{"compound": "2H-TaS2", "system": "Cd on the Ta site, 1 in 8", "method": "r2SCAN+D3(BJ)", "substitution energy [eV]": 4.1}
{"compound": "CdRh2O4", "space_group": "#141", "system": "Pt on the Rh site, 1 in 8", "method": "SCAN", "remark": "doubtful: it includes the strain energy of another functional's geometry", "substitution energy [eV]": 2.2}
{"compound": "CePtSi", "space_group": "#109", "system": "As on the Si site, 25% As", "method": "r²SCAN", "total magnetic moment per cell [μ_B]": 2.512, "largest atomic spin magnetic moment [μ_B]": 0.543}
{"compound": "BaSr4SnS6", "space_group": "#12", "method": "PET-MAD-S 1.6 (machine-learned potential)", "isotropic aggregate V_S [km s⁻¹]": 2.864, "Θ_D (elastic) [K]": 311.1}
{"compound": "WTi3O8", "space_group": "Pmm2", "method": "r²SCAN", "lattice parameter a [Å]": 3.886, "b-axis length [Å]": 6.128, "lattice parameter c [Å]": 8.721}
{"compound": "MgAgBi", "space_group": "F-43m", "system": "(110) surface, 16.4 Å film", "method": "GGA-PBEsol", "surface formation energy [J m-2]": 0.6}
{"compound": "SrCaMg", "space_group": "#2", "method": "vdW-DF-cx", "N(E) within ~0.4 eV of E_F [states/eV per atom]": 1.048}
{"compound": "Ti4TaRu5(110) surface", "space_group": "#123", "system": "4.3 Å film", "method": "GGA-PBEsol", "surface formation energy [J m-2]": 2.6}